First-principles data

| crystal | system | theory | remark | +2/+1 trap level above the GaN valence band edge [eV] |
|---|---|---|---|---|
| V_Ga near the interface of Al₂SiO₅ with the (0001) face of GaN | depth 6.1 Å in GaN, interface 1 = Ga-polar (0001) GaN meeting Al₂SiO₅, 4 N nearest neighbours | HISS | one site in one model; a metastable level in HSE06; the defect moves or rebonds away from this site; a broken-symmetry spin state; the same calculation in HSE06 missed its lab check | 0.72 |